HISS run on As vacancy close to the In0.5Ga0.5As(110)/Al2O3 interface, 9.1 Å into the In0.5Ga0.5As from interface 2, the lower (110) face of In0.5Ga0.5As against Al2O3, at a site bonded to 2 Ga + 2 In (remark: one site in one model; one charge is only metastable; the defect moves or rebonds away from this site; the same calculation in HSE06 missed its lab check) finished: energy of the -1/-3 transition level relative to the valence-band edge of In0.5Ga0.5As = 1.24 eV, energy of the -2/-3 transition level relative to the valence-band edge of In0.5Ga0.5As = 1.17 eV